DFT results

Formula  Symmetry  Theory  Real part of the dielectric function at 633 nm  Imaginary part of the dielectric function at 633 nm
double perovskite Sr₂CuOsO₆  -  r2SCAN+U  7.2  0.62
tantalum ruthenium sulfide (TaRuS₄)  Amm2  r2SCAN+rVV10  17  6.0
intermetallic PrPdSn  Pnma  r²SCAN  2.6  13
intermetallic NiPt₂Sn₄  C2/m  r²SCAN  -6.2  21
bismuth scandium telluride (BiSc₆Te₅)  C2/m  r2SCAN+rVV10  3.3  5.2
intermetallic Y₃Rh₂Cu  P-3m1  r²SCAN  -4.9  10
strontium copper silicide (SrCu₅Si₂)  Immm  r²SCAN  -6.3  12
SrAg3In3  Pmmn  r²SCAN  -13  15
intermetallic ZrCu₃Ga  P2₁/m  r²SCAN  -3.9  19
platinum silicide (Pt₃Si)  P2₁/m  r²SCAN  -4.3  21
YTiTaIr2  I-4m2  r²SCAN  0.64  16
intermetallic CaLa₃Ni₈  R3m  r²SCAN  -0.14  21
lanthanum iridium copper silicide (La₂Ir₄CuSi₃)  P-4m2  r²SCAN  0.94  21
vanadium ruthenium germanide (V₂RuGe)  P2₁/m  r²SCAN  6.9  33
intermetallic Sr₃Pt₄Al₄  I-43m  r²SCAN  -0.02  23
intermetallic Pt₃In  I4/mmm  r²SCAN  -8.6  32